Calculated properties

## I8Br3Cl (P1)
optB86b-vdW results
remark: doubtful: it includes the strain energy of another functional's geometry
energy of mixing ΔE_mix (reference states: I2Br and I2Cl, both in space group C2): 0.663 meV atom⁻¹